First-principles data

crystal & symmetry & system & theory & remark & result & observed \\
\hline
monoclinic CaBi4O9 & P2/c, No. 13 & at 300 kelvin & r²SCAN & - & κ_L,a 1.5 W/(m·K); lattice thermal conductivity along the b axis 1.4 W/(m·K); κ_L,c 1.8 W/(m·K) & - \\
ottemannite tin sesquisulfide & Pnma, No. 62 & at 300 kelvin & r²SCAN+rVV10 & - & lattice thermal conductivity 2.2 W/(m·K); phonon thermal conductivity of the isotopically pure crystal 2.2 W/(m·K); lattice contribution to the thermal conductivity with 100 nm grains 1.7 W/(m·K); lattice heat diffusivity 1.3 mm²/s; volumetric specific heat at constant volume 1.61 MJ/(m³ K); C_v-weighted anharmonic phonon linewidth as % of frequency 2.3 & - \\
triclinic Sc2Te5O13 & P-1, No. 2 & at 600 kelvin & r²SCAN+rVV10 & - & lattice thermal conductivity 1.4 W/(m·K); phonon thermal conductivity of the isotopically pure crystal 1.4 W/(m·K); lattice contribution to the thermal conductivity with 100 nm grains 1.3 W/(m·K); lattice heat diffusivity 0.51 mm²/s; volumetric specific heat at constant volume 2.75 MJ/(m³ K); C_v-weighted anharmonic phonon linewidth as % of frequency 5.7 & - \\
orthorhombic NiSiTe & Pca21, No. 29 & at 600 kelvin & r²SCAN & metallic, and in good metals electrons carry most of the heat; the lattice part leaves out scattering by electrons, so may be too high & κ_L,a 4.4 W/(m·K); lattice thermal conductivity along the b axis 3.2 W/(m·K); κ_L,c 5.2 W/(m·K) & - \\
triclinic Sr3Al3N5 & P-1, No. 2 & at 600 kelvin & r²SCAN & - & lattice thermal conductivity 2.9 W/(m·K); phonon thermal conductivity of the isotopically pure crystal 2.9 W/(m·K); lattice contribution to the thermal conductivity with 100 nm grains 2.2 W/(m·K); lattice heat diffusivity 1.1 mm²/s; volumetric specific heat at constant volume 2.60 MJ/(m³ K); C_v-weighted anharmonic phonon linewidth as % of frequency 2.9 & - \\
CaCl2-type platinum dioxide & - & at 300 kelvin & r²SCAN & - & κ_L,a 93 W/(m·K); lattice thermal conductivity along the b axis 88 W/(m·K); κ_L,c 190 W/(m·K) & - \\
10H-silicon carbide & P3m1, No. 156 & at 300 kelvin & r²SCAN & - & lattice thermal conductivity 350 W/(m·K); phonon thermal conductivity of the isotopically pure crystal 390 W/(m·K); lattice contribution to the thermal conductivity with 100 nm grains 84 W/(m·K); lattice heat diffusivity 160 mm²/s; volumetric specific heat at constant volume 2.14 MJ/(m³ K); C_v-weighted anharmonic phonon linewidth as % of frequency 0.13 & SiC (4H, P63mc): thermal conductivity = 4.9 W/(cm K) (298 K, high purity) \\
CrMoF6 & R-3 & at 600 K & r²SCAN+U & - & κ_L,a 4.6 W/(m·K); lattice thermal conductivity along the b axis 4.6 W/(m·K); κ_L,c 6.7 W/(m·K) & - \\
SrIn2SnO6 & R-3 & at 600 K & r²SCAN & - & lattice thermal conductivity 4.1 W/(m·K); phonon thermal conductivity of the isotopically pure crystal 4.1 W/(m·K); lattice contribution to the thermal conductivity with 100 nm grains 3.0 W/(m·K); lattice heat diffusivity 1.6 mm²/s; volumetric specific heat at constant volume 2.50 MJ/(m³ K); C_v-weighted anharmonic phonon linewidth as % of frequency 3.5 & - \\
orthorhombic niobium oxytrifluoride & Cmcm, No. 63 & at 300 kelvin & r²SCAN+rVV10 & - & lattice thermal conductivity 4.6 W/(m·K); phonon thermal conductivity of the isotopically pure crystal 4.6 W/(m·K); lattice contribution to the thermal conductivity with 100 nm grains 4.2 W/(m·K); lattice heat diffusivity 1.8 mm²/s; volumetric specific heat at constant volume 2.58 MJ/(m³ K); C_v-weighted anharmonic phonon linewidth as % of frequency 4.2 & - \\
LuY15O24 & C2 & at 600 K & r²SCAN & - & lattice thermal conductivity 5.4 W/(m·K); phonon thermal conductivity of the isotopically pure crystal 5.5 W/(m·K); lattice contribution to the thermal conductivity with 100 nm grains 3.6 W/(m·K); lattice heat diffusivity 2.1 mm²/s; volumetric specific heat at constant volume 2.63 MJ/(m³ K); C_v-weighted anharmonic phonon linewidth as % of frequency 3.0 & - \\
double perovskite Eu2HoTaO6 & - & at 300 kelvin & r²SCAN & - & lattice thermal conductivity 3.9 W/(m·K); phonon thermal conductivity of the isotopically pure crystal 3.9 W/(m·K); lattice contribution to the thermal conductivity with 100 nm grains 2.7 W/(m·K); lattice heat diffusivity 1.6 mm²/s; volumetric specific heat at constant volume 2.48 MJ/(m³ K); C_v-weighted anharmonic phonon linewidth as % of frequency 3.0 & - \\